DFT results

With transition-state theory on r2SCAN+rVV10, we obtain for the reaction Ru(tmm)(CO)3 → Ru(tmm)(CO)2* + CO* (Ru(tmm)(CO)3 = tricarbonyl(trimethylenemethane)ruthenium) at a full inhibitor layer of bis(dimethylamino)dimethylsilane (bound by SiMe2(NMe2)2 → SiC6H17N2* + ½ H2; 1.9 per nm²) on clean Ru(0001) surface (surface cell area 1.57 nm², p = 10 Pa) (remark: not checked against measurements; from a constrained structure, not a true saddle; the inhibitors move aside, over an unknown barrier; the top may be a constrained point on the way into the layer; with estimated vibrations) a log10 of the net rate per site in s⁻¹, ignoring competing reactions (150 °C) of -11.2, a log10 of the net rate per site in s⁻¹, ignoring competing reactions (250 °C) of -9.4 and a log10 of the net rate per site in s⁻¹, ignoring competing reactions (350 °C) of -8.1. Calculations on the reaction O-H* + Ru(dmpd)2 → O-Ru(dmpd)* + Hdmpd (Ru(dmpd)2 = bis(2,4-dimethylpentadienyl)ruthenium) at a full inhibitor layer of bis(dimethylamino)dimethylsilane (bound by SiMe2(NMe2)2 + H* → SiC4H12N* + C2H7N; 2.1 per nm²), less one molecule per cell, on a-SiO₂ with a surface OH coverage of 4.1 per nm² (surface cell area 1.45 nm², p = 10 Pa) with transition-state theory on optB88-vdW//r2SCAN+rVV10 (remark: not checked against measurements; one patch of a glass that a learned potential made; the reference layer relaxed to a lower form; the slab has a lower form; with estimated vibrations) yield a log10 of the net rate per site in s⁻¹, ignoring competing reactions (150 °C) of -3.9, a log10 of the net rate per site in s⁻¹, ignoring competing reactions (250 °C) of -3.3 and a log10 of the net rate per site in s⁻¹, ignoring competing reactions (350 °C) of -3.0. Calculations on the reaction Ru(EtCp)2 → C14H17Ru* + H* (by C-H scission, on the surface's metal atoms; Ru(EtCp)2 = bis(ethylcyclopentadienyl)ruthenium) at a full inhibitor layer of 1,3-dimethylimidazol-2-ylidene (bound by IMe → C5H7N2* + ½ H2; 3.4 per nm²), less one molecule per cell, on pristine TiN(100) (surface cell area 1.78 nm², p = 10 Pa) with transition-state theory on rev-vdW-DF2//r2SCAN+rVV10 (remark: not checked against measurements; a higher saddle may lie on the way; an unconfirmed saddle; assumes that the H is carried off; other bonds change too; with estimated vibrations) yield a log10 of the net rate per site in s⁻¹, ignoring competing reactions (150 °C) of -12.7, a log10 of the net rate per site in s⁻¹, ignoring competing reactions (250 °C) of -10.5 and a log10 of the net rate per site in s⁻¹, ignoring competing reactions (350 °C) of -8.9. With transition-state theory on r2SCAN+rVV10, we obtain for the reaction HfCl4 → HfCl4* (between the inhibitors) at a full inhibitor layer of trimethoxy(propyl)silane (bound by Si(nPr)(OMe)3 + H* → SiC5H13O2* + CH4O; 2.0 per nm²) on a-TiO₂ with a surface OH coverage of 4.1 per nm² (surface cell area 1.46 nm², p = 10 Pa) (remark: not checked against measurements; from a constrained structure, not a true saddle; one patch of a glass that a learned potential made; the product can fall back, so it assumes a further step that takes 1 s; the top may be a constrained point on the way into the layer; with estimated vibrations) a log10 of the net rate per site in s⁻¹, ignoring competing reactions (150 °C) of 1.5, a log10 of the net rate per site in s⁻¹, ignoring competing reactions (250 °C) of 3.0 and a log10 of the net rate per site in s⁻¹, ignoring competing reactions (350 °C) of 0.8. Calculations on the reaction [O]* + MoCl5 → Cl* + [O]MoCl4 at a full inhibitor layer of butanoic acid (bound by nPrCOOH → C4H7O* + O* + ½ H2; 4.0 per nm²) on clean W(110) surface (surface cell area 1.48 nm², p = 10 Pa) with transition-state theory on rev-vdW-DF2//r2SCAN+rVV10 (remark: not checked against measurements; an unconfirmed saddle; with estimated vibrations) yield a log10 of the net rate per site in s⁻¹, ignoring competing reactions (250 °C) of -2.5, a log10 of the net rate per site in s⁻¹, ignoring competing reactions (400 °C) of -1.2 and a log10 of the net rate per site in s⁻¹, ignoring competing reactions (550 °C) of -0.3. Calculations on the reaction [C5H9O2]* + HfCl4 → Cl* + [C5H9O2]HfCl3 at a full inhibitor layer of pivalic acid (bound by tBuCOOH + NH2* → C5H9O2* + NH3; 3.4 per nm²), less one molecule per cell, on amorphous Si3N4 with 4.3 NH2 and 4.3 NH per nm² (1.16 nm² cell, gas at 10 Pa) with transition-state theory on r2SCAN+rVV10 (remark: not checked against measurements; an unconfirmed saddle; its edge-sharing tetrahedra may be unusually reactive; one patch of a glass that a learned potential made; the slab has a lower form; with estimated vibrations) yield a log10 of the net rate per site in s⁻¹, ignoring competing reactions (150 °C) of -10.6, a log10 of the net rate per site in s⁻¹, ignoring competing reactions (250 °C) of -7.4 and a log10 of the net rate per site in s⁻¹, ignoring competing reactions (350 °C) of -6.4. Calculations on the reaction RuCpEt(CO)2 → Ru(C5H5)Et(CO)* + CO (RuCpEt(CO)2 = dicarbonyl(cyclopentadienyl)(ethyl)ruthenium) on a-Ta₂O₅ with a surface OH coverage of 4.7 per nm² (surface cell area 1.27 nm², p = 10 Pa) with transition-state theory on r2SCAN+rVV10 (remark: this method missed its lab check on sticking probabilities; one patch of a glass that a learned potential made; the saddle may be that of another motion; the slab has a lower form; with estimated vibrations) yield a log10 of the net rate per site in s⁻¹, ignoring competing reactions (150 °C) of -14.0, a log10 of the net rate per site in s⁻¹, ignoring competing reactions (250 °C) of -11.7, a log10 of the net rate per site in s⁻¹, ignoring competing reactions (350 °C) of -10.1 and a log10 of the net rate per site in s⁻¹, ignoring competing reactions (450 °C) of -8.9. Calculations on the reaction PCl3 → PCl2* + Cl* on Si(100)-(2×1):H with one H per dimer atom (surface cell area 1.18 nm², p = 10 Pa) with transition-state theory on optB88-vdW//r2SCAN+rVV10 (remark: r2SCAN+rVV10 missed its lab check on sticking probabilities; with estimated vibrations) yield a log10 of the net rate per site in s⁻¹, ignoring competing reactions (150 °C) of -14.0, a log10 of the net rate per site in s⁻¹, ignoring competing reactions (250 °C) of -11.4, a log10 of the net rate per site in s⁻¹, ignoring competing reactions (350 °C) of -9.5 and a log10 of the net rate per site in s⁻¹, ignoring competing reactions (450 °C) of -8.2. Calculations on the reaction O-H* + MoCl5 → O-MoCl4* + HCl at a full inhibitor layer of butanoic acid (bound by nPrCOOH + OH* → C4H7O2* + H2O; 4.5 per nm²), less one molecule per cell, on amorphous Al2O3 with 7.2 OH per nm² (1.11 nm² cell, gas at 10 Pa) with transition-state theory on r2SCAN+rVV10 (remark: not checked against measurements; a surface atom is drawn up, over an unknown barrier; an unconfirmed saddle; one patch of a glass that a learned potential made; the reference layer relaxed to a lower form; the separated products may be too high; the slab has a lower form; with estimated vibrations) yield a log10 of the net rate per site in s⁻¹, ignoring competing reactions (250 °C) of -5.4, a log10 of the net rate per site in s⁻¹, ignoring competing reactions (400 °C) of -3.4 and a log10 of the net rate per site in s⁻¹, ignoring competing reactions (550 °C) of -2.8. With transition-state theory on optB88-vdW//r2SCAN+rVV10, we obtain for the reaction O-H* + MoOCl4 → O-MoOCl3* + HCl on OH-terminated a-WO₃ (4.1 OH/nm²) as a model for tungsten native oxide (surface cell area 1.46 nm², p = 10 Pa) (remark: r2SCAN+rVV10 missed its lab check on sticking probabilities; a lower path may exist; one patch of a glass that a learned potential made; the saddle may be that of another motion) a log10 of the net rate per site in s⁻¹, ignoring competing reactions (150 °C) of 2.5, a log10 of the net rate per site in s⁻¹, ignoring competing reactions (250 °C) of 2.1, a log10 of the net rate per site in s⁻¹, ignoring competing reactions (350 °C) of 1.7 and a log10 of the net rate per site in s⁻¹, ignoring competing reactions (450 °C) of 1.5. With transition-state theory on optB88-vdW//r2SCAN+rVV10, we obtain for the reaction Mo(CO)6 → Mo(CO)5* + CO* at a full inhibitor layer of 2,2,6,6-tetramethyl-3,5-heptanedione (enol) (bound by Hthd → C11H19O2* + ½ H2; 1.3 per nm²), less one molecule per cell, on clean Mo(110) surface (surface cell area 1.54 nm², p = 10 Pa) (remark: not checked against measurements; from a constrained structure, not a true saddle; with estimated vibrations) a log10 of the net rate per site in s⁻¹, ignoring competing reactions (150 °C) of 4.2, a log10 of the net rate per site in s⁻¹, ignoring competing reactions (250 °C) of 4.1 and a log10 of the net rate per site in s⁻¹, ignoring competing reactions (350 °C) of 4.0. With transition-state theory on r2SCAN+rVV10, we obtain for the reaction O-H* + Hf(NMe2)4 → O-Hf(NMe2)3* + HNMe2 (Hf(NMe2)4 = tetrakis(dimethylamido)hafnium) at a full inhibitor layer of benzenethiol (bound by PhSH + OH* → C6H5S* + H2O; 4.2 per nm²) on a-HfO₂ with a surface OH coverage of 6.7 per nm² (surface cell area 1.19 nm², p = 10 Pa) (remark: not checked against measurements; a surface atom is drawn up, over an unknown barrier; from a constrained structure, not a true saddle; one patch of a glass that a learned potential made; other bonds change too; with estimated vibrations) a log10 of the net rate per site in s⁻¹, ignoring competing reactions (150 °C) of -33.3, a log10 of the net rate per site in s⁻¹, ignoring competing reactions (250 °C) of -28.0 and a log10 of the net rate per site in s⁻¹, ignoring competing reactions (350 °C) of -24.3. Calculations on the reaction OH* + BuSH → SBu* + H2O (BuSH = butanethiol) on 4H-SiC(0001), with one OH on each top Si atom (0.98 nm² cell, gas at 10 Pa) with transition-state theory on rev-vdW-DF2//r2SCAN+rVV10 (remark: this method missed its lab check on sticking probabilities; a higher saddle may lie on the way; on the hexagonally stacked one of this polytype's two terraces) yield a log10 of the net rate per site in s⁻¹, ignoring competing reactions (150 °C) of -35.2, a log10 of the net rate per site in s⁻¹, ignoring competing reactions (250 °C) of -29.0, a log10 of the net rate per site in s⁻¹, ignoring competing reactions (350 °C) of -24.7 and a log10 of the net rate per site in s⁻¹, ignoring competing reactions (450 °C) of -21.6. With transition-state theory on HSE06-D3(BJ)//r2SCAN+rVV10, we obtain for the reaction Ge-H* + SiMe3(NMe2) → Ge-SiMe3* + HNMe2 (SiMe3(NMe2) = (dimethylamino)trimethylsilane) on Si0.5Ge0.5(100), with OH on each dimer's Si and H on its Ge, on alternate sides of the row (surface cell area 1.22 nm², p = 10 Pa) (remark: r2SCAN+rVV10 missed its lab check on sticking probabilities; one random arrangement of the alloy; with estimated vibrations) a log10 of the net rate per site in s⁻¹, ignoring competing reactions (150 °C) of -6.6, a log10 of the net rate per site in s⁻¹, ignoring competing reactions (250 °C) of -5.8, a log10 of the net rate per site in s⁻¹, ignoring competing reactions (350 °C) of -5.2 and a log10 of the net rate per site in s⁻¹, ignoring competing reactions (450 °C) of -4.8. Calculations on the reaction OH* + BuSH → SBu* + H2O (BuSH = butanethiol) on amorphous InGaZnO4 with 6.9 OH per nm² (1.16 nm² cell, gas at 10 Pa) with transition-state theory on optB88-vdW//r2SCAN+rVV10 (remark: r2SCAN+rVV10 missed its lab check on sticking probabilities; one patch of a glass that a learned potential made; the slab has a lower form) yield a log10 of the net rate per site in s⁻¹, ignoring competing reactions (150 °C) of 4.4, a log10 of the net rate per site in s⁻¹, ignoring competing reactions (250 °C) of 4.2, a log10 of the net rate per site in s⁻¹, ignoring competing reactions (350 °C) of 3.7 and a log10 of the net rate per site in s⁻¹, ignoring competing reactions (450 °C) of 3.1. With transition-state theory on optB88-vdW//r2SCAN+rVV10, we obtain for the reaction RuO4 → RuO3* + O* at a full inhibitor layer of methanesulfonic acid (bound by MeSO3H → CH3SO3* + ½ H2; 5.4 per nm²), less one molecule per cell, on clean Cu(111) surface (surface cell area 1.48 nm², p = 10 Pa) (remark: not checked against measurements; the inhibitors move aside, over an unknown barrier; the product can fall back, so it assumes a further step that takes 1 s; the reference layer relaxed to a lower form; with estimated vibrations) a log10 of the net rate per site in s⁻¹, ignoring competing reactions (150 °C) of -11.9, a log10 of the net rate per site in s⁻¹, ignoring competing reactions (250 °C) of -9.5 and a log10 of the net rate per site in s⁻¹, ignoring competing reactions (350 °C) of -9.1.